DFT results

TASK run on N vacancy with added O near the interface of SiO2 on the polar faces of GaN, Ga-face GaN(0001)/SiO2, interface no. 1, 1.3 Å on the GaN side (remark: one site in one model; shallow levels aren't counted; a charge that is stable in HSE06 wasn't tried in r2SCAN) finished: stable charge with the Fermi level at the VBM of GaN = 1 e, stable charge with the Fermi level at the CBM of GaN = -1 e
HISS run on oxygen vacancy near the Al2O3/GaN(0001) interface, GaN(000-1)/a-Al2O3, N face, interface 2, 3.2 Å into a-Al2O3, site coordinated by 3 Al (remark: one site in one model; shallow levels aren't counted; includes a wider rearrangement of the stack; a lower structure may be missing) finished: stable charge with the Fermi level at the VBM of GaN = 2 e, stable charge with the Fermi level at the CBM of GaN = 0.00 e